Calculated properties

formula & space group & system & experiment & method & remark & result \\
\hline
Cs$_2$MoOBr$_5$ & No. 107 & (100) face, 11.2-Å-thick slab & - & r²SCAN+D3(BJ) & - & electron affinity 4.6 eV \\
YTi2Al4 & I4/mmm & (100) surface, 3.4 Å film & - & HISS & - & calculated energy band gap 0.0 eV \\
MnFeCoPd & P4mm & (110) surface, 5.8 Å film & - & HSE06 hybrid DFT & doubtful: the cells may be in different spin or electronic states, so their differences needn't come from the stated change & magnetic moment per atom 2.4 μ_B/atom \\
CaLaCo$_4$P$_4$ & No. 123 & (101) face, 14.2-Å-thick slab & - & r2SCAN meta-GGA & - & work function Φ 4.6 eV \\
AuCu2In4 & - & (100) film, about 11 Å thick (on the ordered crystal's own axes), with Sn for the outermost In & - & DFT-LDA & - & near-Fermi-level density of states (DOS, window half-width ≈ 0.2 eV) 0.425 states/eV per atom \\
Ti$_2$NbIn & No. 225 & Pb incorporated on the In sublattice, 1 of 8 replaced & - & WC & - & near-Fermi-level density of states (DOS, window half-width ≈ 0.4 eV) 0.970 states/eV per atom \\
Zn$_3$Se$_2$Te & No. 186 & - & - & Stillinger-Weber (force field) & - & volume per atom 25 Å³ per atom \\
Ba$_8$SnGe$_3$P$_8$ & No. 1 & - & - & HSE06 hybrid DFT & doubtful: it includes the strain energy of another functional's geometry & mixing energy relative to Ba$_2$GeP$_2$ and Ba$_2$SnP$_2$ in the P21/c structure 4.049 meV/atom \\
Ag$_2$CdP$_2$S$_6$ & No. 15 & nanosheet, 1 layer thick & - & r²SCAN+D4 & - & valence band maximum below the vacuum level 6.3 eV \\
stishovite (SiO$_2$) & No. 136 & - & bulk modulus = 316 GPa (stishovite, adiabatic) & r2SCAN meta-GGA & - & bulk modulus K 312 GPa \\
Mg4HfZrFe2Rh8 & I4/mmm & - & - & SevenNet-l3i5 (machine-learned potential) & - & transverse acoustic velocity v$_T$ in polycrystalline form 2.246 km s⁻¹; Debye temperature derived from elastic moduli 302.2 K \\
WPd4 & R-3m & (10-11) surface, 4.8 Å film & - & WC & - & near-Fermi-level density of states (DOS, window half-width ≈ 0.2 eV) 1.246 states/eV per atom \\